According to r2SCAN, Ba4NiO5 [P4/nmm] has a ΔH_f of -2.44 eV per atom.